{"compound": "Fe-Rh-Al compound FeRh3Al2", "space_group": "P4/mmm", "method": "N12", "theoretical bandgap energy [eV]": 0.00}
{"compound": "Ag1 Se1 Te1 Y1", "space_group": "Cmm2", "system": "neutral Y vacancy (next to 4 Se and 2 Te), vs. pure elements, 32 atoms/cell", "method": "BLYP", "remark": "doubtful: it includes the strain energy of another functional's geometry", "E_form [eV]": 5.73}
{"compound": "CrPt5As (chromium platinum arsenide)", "space_group": "P4/mmm", "system": "Pt-site Au (12-fold site), sublattice concentration 1/20", "method": "DFT (PBEsol)", "a-axis lattice constant [angstrom]": 3.915, "c lattice constant [angstrom]": 7.089, "mean distance between the dopant and its 12 nearest neighbours [angstrom]": 2.781, "change in cell volume per atom [%]": 0.537}
{"compound": "Zr2FePtSb2 (zirconium iron platinum antimonide)", "space_group": "I-42d", "system": "neutral Fe on the Pt site, calculated in a cell of 24 atoms", "method": "HSE12", "remark": "doubtful: the moment doesn't fit the electron count, so bands are partly filled on this k-mesh", "theoretical gap between the highest occupied and lowest unoccupied levels [eV]": 0.000, "total spin magnetic moment of the cell [Bohr magnetons]": 2.5, "largest on-site spin moment [Bohr magnetons]": 2.411}
{"compound": "SiS2", "system": "(010) film, about 12 Å thick, with Se for the outermost S", "method": "DFT (PBEsol)", "electron affinity χ [eV]": 3.99}
{"compound": "Cs2SnCl6 (cesium tin chloride)", "space_group": "P-3m1", "system": "(10-10)-oriented surface, 12.5 Å thick film", "method": "HSE06 hybrid DFT", "valence band maximum below the vacuum level [eV]": 7.24}
{"compound": "CrN", "space_group": "I4/m", "system": "(100) surface, 11.2 Å film", "method": "DFT (PBEsol)", "magnetization M [μB per atom]": 0.12}
{"compound": "HgZnS2", "system": "(100) film, about 10 Å thick (on the ordered crystal's own axes), with Se for the outermost S", "method": "r2SCAN meta-GGA", "theoretical direct gap Eg,dir [eV]": 1.558}
{"compound": "Ti-Zn compound Ti4Zn", "space_group": "I4/mmm", "system": "neutral Ti on the Zn site, 25-atom supercell, Ti-rich conditions", "method": "HSE06 hybrid DFT", "remark": "doubtful: it includes the strain energy of another functional's geometry", "E_form [eV]": 1.04}
{"compound": "Ag8Ge (silver germanide)", "space_group": "I4/mmm", "system": "(1 0 0)-oriented surface, 12.9 Å thick film", "method": "HSE06 hybrid DFT", "theoretical bandgap energy [eV]": 0.00}
{"compound": "Sr-Al compound SrAl", "system": "(11-20)-cut slab, roughly 9 angstroms thick", "method": "HSE06 hybrid DFT", "theoretical bandgap energy [eV]": 0.00}
{"compound": "Nb-V-Pt compound Nb6VPt", "space_group": "I4/mmm", "method": "DFT (PBEsol)", "elastic modulus C33 [GPa]": 301.3, "elastic modulus C44 [GPa]": 57.40, "Hill-averaged Poisson ratio": 0.365, "polycrystalline longitudinal sound velocity [km s⁻¹]": 5.299, "transverse sound velocity vt of the polycrystalline aggregate [km s⁻¹]": 2.440, "Debye temperature from elastic constants [K]": 320.5}
{"compound": "CdHg2Te3", "space_group": "Cc", "system": "(010) surface, 13.8 Å film", "method": "HSE06 hybrid DFT", "theoretical bandgap energy [eV]": 1.16}
{"compound": "C1 Co1 N2", "space_group": "P63/mmc", "system": "neutral Co vacancy, vs. pure elements, 32 atoms/cell", "method": "DFT (PBEsol)", "E_form [eV]": -0.48}
{"compound": "Cu-In compound Cu3In", "space_group": "C2/m", "system": "In-site Al, sublattice concentration 1/8", "method": "DFT (PBEsol)", "electronic density of states near the Fermi level (within about 0.4 eV) [states/eV per atom]": 0.284}
{"compound": "Ba-Mg-La compound Ba4Mg5La", "space_group": "P4/mmm", "system": "(1 1 0)-oriented surface, 8.9 Å thick film", "method": "HSE06 hybrid DFT", "theoretical bandgap energy [eV]": 0.00}